First-principles data

crystal & space group & theory & result \\
\hline
Rh4InSn6 & I-42m & PBEsol & elastic constant C33 200.7 GPa; elastic constant C44 58.70 GPa; Poisson's ratio (Hill average) 0.323; longitudinal speed of sound in a polycrystal 4.440 km/s; transverse speed of sound in a polycrystal 2.271 km/s; elastic Debye temperature 275.7 K \\
Mo8Cr & I4/mmm & PBEsol & elastic constant C33 483.9 GPa; elastic constant C44 102.7 GPa; Poisson's ratio (Hill average) 0.308; longitudinal speed of sound in a polycrystal 6.593 km/s; transverse speed of sound in a polycrystal 3.470 km/s; elastic Debye temperature 469.5 K \\
Tl2O6BrCl & R3m & BEEF-vdW & elastic constant C33 12.76 GPa; elastic constant C44 5.51 GPa; highest zone-centre vibration of the computed cell 855.0 cm⁻¹; energy of mixing from TlO3Cl and TlO3Br in the R3m structure 2.562 meV/atom; Poisson's ratio (Hill average) 0.291; longitudinal speed of sound in a polycrystal 2.015 km/s \\
SrZn2AlSi & I4mm & PBEsol & elastic constant C33 133.3 GPa; elastic constant C44 57.69 GPa; Poisson's ratio (Hill average) 0.203; longitudinal speed of sound in a polycrystal 5.275 km/s; transverse speed of sound in a polycrystal 3.219 km/s; elastic Debye temperature 394.7 K \\
Pd2AuZn & P4/mmm & PBEsol & elastic constant C33 192.0 GPa; elastic constant C44 89.44 GPa; Poisson's ratio (Hill average) 0.401; longitudinal speed of sound in a polycrystal 4.099 km/s; transverse speed of sound in a polycrystal 1.666 km/s; elastic Debye temperature 228.3 K \\
SrCaRhGa & R3m & PBEsol & elastic constant C33 26.39 GPa; elastic constant C44 6.21 GPa; Poisson's ratio (Hill average) 0.362; longitudinal speed of sound in a polycrystal 3.115 km/s; transverse speed of sound in a polycrystal 1.449 km/s; elastic Debye temperature 157.0 K \\
CsScGeBr6 & P312 & PBEsol & elastic constant C33 14.19 GPa; elastic constant C44 5.21 GPa; Poisson's ratio (Hill average) 0.349; longitudinal speed of sound in a polycrystal 2.361 km/s; transverse speed of sound in a polycrystal 1.139 km/s; elastic Debye temperature 113.4 K \\
AuSn5P4 & I4/mmm & r²SCAN & elastic constant C33 166.7 GPa; elastic constant C44 22.74 GPa; Poisson's ratio (Hill average) 0.293; longitudinal speed of sound in a polycrystal 4.309 km/s; transverse speed of sound in a polycrystal 2.333 km/s; elastic Debye temperature 277.7 K \\
Y4AuAl3 & P4/mmm & PBEsol & elastic constant C33 89.44 GPa; elastic constant C44 56.55 GPa; Poisson's ratio (Hill average) 0.296; longitudinal speed of sound in a polycrystal 4.532 km/s; transverse speed of sound in a polycrystal 2.439 km/s; elastic Debye temperature 286.4 K \\
AgCu6 & R-3 & PBEsol & elastic constant C33 262.4 GPa; elastic constant C44 40.32 GPa; Poisson's ratio (Hill average) 0.358; longitudinal speed of sound in a polycrystal 4.839 km/s; transverse speed of sound in a polycrystal 2.274 km/s; elastic Debye temperature 331.7 K \\
Sc3RhPt3 & R-3 & PBEsol & elastic constant C33 261.0 GPa; elastic constant C44 19.25 GPa; Poisson's ratio (Hill average) 0.413 \\
Ga13C2 & R-3m & r²SCAN & elastic constant C33 141.6 GPa; elastic constant C44 34.92 GPa; Poisson's ratio (Hill average) 0.295; longitudinal speed of sound in a polycrystal 4.830 km/s; transverse speed of sound in a polycrystal 2.606 km/s; elastic Debye temperature 322.2 K \\
Sr5MgIn4 & P4/mmm & PBEsol & elastic constant C33 38.10 GPa; elastic constant C44 29.82 GPa; Poisson's ratio (Hill average) 0.269 \\
Hg2GeSiP4 & I-4 & r²SCAN & elastic constant C33 113.0 GPa; elastic constant C44 57.68 GPa; Poisson's ratio (Hill average) 0.270; longitudinal speed of sound in a polycrystal 4.808 km/s; transverse speed of sound in a polycrystal 2.697 km/s; elastic Debye temperature 320.2 K \\
Mo5Cr4 & I4/mmm & PBEsol & elastic constant C33 484.7 GPa; elastic constant C44 105.3 GPa; Poisson's ratio (Hill average) 0.301 \\
TiP2O6F2 & P-3 & rVV10 & elastic constant C33 27.67 GPa; elastic constant C44 20.41 GPa; Poisson's ratio (Hill average) 0.165 \\
ScCuIn & P63/mmc & PBEsol & elastic constant C33 105.2 GPa; elastic constant C44 49.79 GPa; Poisson's ratio (Hill average) 0.283; longitudinal speed of sound in a polycrystal 4.707 km/s; transverse speed of sound in a polycrystal 2.588 km/s; elastic Debye temperature 326.8 K \\
Pt6Zn8Al & R-3 & PBEsol & elastic constant C33 265.5 GPa; elastic constant C44 20.85 GPa; Poisson's ratio (Hill average) 0.395; longitudinal speed of sound in a polycrystal 4.004 km/s; transverse speed of sound in a polycrystal 1.666 km/s; elastic Debye temperature 223.4 K \\
Sc3PdGa2 & P4/mmm & PBEsol & elastic constant C33 118.7 GPa; elastic constant C44 62.58 GPa; Poisson's ratio (Hill average) 0.321; longitudinal speed of sound in a polycrystal 5.032 km/s; transverse speed of sound in a polycrystal 2.586 km/s; elastic Debye temperature 329.5 K \\
Co2WSi2 & Fmmm & HSE06 & elastic constant C33 426.2 GPa; elastic constant C44 86.03 GPa; Poisson's ratio (Hill average) 0.316; longitudinal speed of sound in a polycrystal 6.334 km/s; transverse speed of sound in a polycrystal 3.284 km/s; elastic Debye temperature 478.7 K \\
LaNi4Ge2 & I4/mcm & PBEsol & elastic constant C33 219.7 GPa; elastic constant C44 39.69 GPa; Poisson's ratio (Hill average) 0.379; longitudinal speed of sound in a polycrystal 4.897 km/s; transverse speed of sound in a polycrystal 2.160 km/s; elastic Debye temperature 298.5 K \\
Ca4Al2N & I41/amd & PBEsol & elastic constant C33 75.87 GPa; elastic constant C44 40.72 GPa; Poisson's ratio (Hill average) 0.206; longitudinal speed of sound in a polycrystal 6.452 km/s; transverse speed of sound in a polycrystal 3.926 km/s; elastic Debye temperature 452.3 K \\
Ag4Si & P-421c & PBEsol & elastic constant C33 144.4 GPa; elastic constant C44 50.28 GPa; Poisson's ratio (Hill average) 0.326; longitudinal speed of sound in a polycrystal 4.104 km/s; transverse speed of sound in a polycrystal 2.086 km/s; elastic Debye temperature 272.1 K \\
Zr3RuZn2 & P4/mmm & HSE06 & elastic constant C33 168.5 GPa; elastic constant C44 70.52 GPa; Poisson's ratio (Hill average) 0.293; longitudinal speed of sound in a polycrystal 5.337 km/s; transverse speed of sound in a polycrystal 2.888 km/s; elastic Debye temperature 366.1 K \\
CoNi2Sb & P4/mmm & HSE06 & elastic constant C33 311.7 GPa; elastic constant C44 97.88 GPa; Poisson's ratio (Hill average) 0.309 \\
TiNbMn4 & P-3m1 & PBEsol & elastic constant C33 382.5 GPa; elastic constant C44 68.08 GPa; highest zone-centre vibration of the computed cell 351.5 cm⁻¹; Poisson's ratio (Hill average) 0.375; longitudinal speed of sound in a polycrystal 6.554 km/s; transverse speed of sound in a polycrystal 2.927 km/s \\
Sc5Bi4Te & I4/m & PBEsol & elastic constant C33 155.9 GPa; elastic constant C44 22.69 GPa; Poisson's ratio (Hill average) 0.271; longitudinal speed of sound in a polycrystal 3.854 km/s; transverse speed of sound in a polycrystal 2.161 km/s; elastic Debye temperature 242.2 K \\
Zr4AlC2Sb & P-6m2 & PBEsol & elastic constant C33 241.0 GPa; elastic constant C44 99.04 GPa; Poisson's ratio (Hill average) 0.242; longitudinal speed of sound in a polycrystal 6.214 km/s; transverse speed of sound in a polycrystal 3.625 km/s; elastic Debye temperature 463.6 K \\
SiSbSe3 & R-3 & r²SCAN+D3(BJ) & elastic constant C33 29.02 GPa; elastic constant C44 8.67 GPa; Poisson's ratio (Hill average) 0.279 \\
Nb6VPt & I4/mmm & PBEsol & elastic constant C33 301.3 GPa; elastic constant C44 57.40 GPa; Poisson's ratio (Hill average) 0.365; longitudinal speed of sound in a polycrystal 5.299 km/s; transverse speed of sound in a polycrystal 2.440 km/s; elastic Debye temperature 320.5 K \\
Cs2MgBr2Cl2 & I4/mmm & r²SCAN & elastic constant C33 33.13 GPa; elastic constant C44 3.51 GPa; energy of mixing from Cs2MgCl4 and Cs2MgBr4 in the I4/mmm structure -13.95 meV/atom; Poisson's ratio (Hill average) 0.314; longitudinal speed of sound in a polycrystal 2.872 km/s; transverse speed of sound in a polycrystal 1.494 km/s \\
Sc2TiSnN & P4/mmm & HSE06 & elastic constant C33 306.6 GPa; elastic constant C44 73.09 GPa; Poisson's ratio (Hill average) 0.264 \\